Computed values

[PBEsol] 4-atom niobium nucleus on clean θ-TaN(0001) (Ta-terminated), most stable cluster geometry obtained, surface reaction not included (remark: the same calculation in r2SCAN+rVV10 missed its lab check; the program warned about an electronic state): average binding energy per atom of the supported cluster, free-atom reference (positive = bound) = 7.30 eV
[HSE06 on r2SCAN geometries] amorphous In-Ga oxide (In:Ga = 2:1), O atom (bonded to 3 In and 1 Ga; 3.65 Å from the defect) at interstitial H (charge +1; as a hydroxyl; nearest metals In at 2.3 Å, Ga at 2.4 Å, Ga at 2.7 Å, In at 3.0 Å and In at 3.2 Å) (remark: such values missed their lab check; a learned potential made the glass): ¹⁷O quadrupolar coupling constant C_Q = 3.20 MHz